DFT results

amorphous In-Ga-Zn-O (In:Ga:Zn = 4:1:1), In atom (with a share of the trapped electrons; neighbours O at 2.16, 2.16, 2.21, 2.23 and 2.26 Å; nearest metal Ga at 2.93 Å; 3.87 Å from the defect) at interstitial H (charge -1; as a hydroxyl; nearest metals In at 2.4 Å, Ga at 2.5 Å, In at 2.5 Å, In at 2.6 Å and Zn at 2.7 Å); r²SCAN (remark: a learned potential made the glass; it may ionize in a larger cell; metals trap two of the electrons, and in HSE06 such forms are almost never as stable as charge +1; includes a lasting rearrangement of the glass); gain of s electrons in the atom's sphere (relative to the same atom without the defect): 0.06